PBEsol on r²SCAN+rVV10 geometries gives a freestanding (110)-oriented rutile TiO2 (P42/mnm) film 6 cation layers thick (2×1 lateral cell (38 Å²), no adsorbates, 1 substitutional Ge at Ti sites, dopants in the film centre) (remark: not checked against measurements) a solution energy (taking up rutile GeO2 and giving off rutile TiO2) of 0.284 eV per Ge and an absolute difference in vacuum-level step between the doped and undoped films of 0.02 eV. r²SCAN+rVV10 gives an unsupported (111) nanosheet comprising 6 cationic layers of orthorhombic Pca21-Hf0.5Zr0.5O2 (polar axis c, Hf and Zr in alternate planes, with 1 × (OH⁻ added on the positive face and H⁺ added on the negative face), doped with 1 Ge for Hf per 45 Å² cell, dopants in the middle layers) (remark: not checked against measurements) a reaction energy for Ge doping that consumes rutile GeO2 and yields monoclinic HfO2 of 1.173 eV per Ge.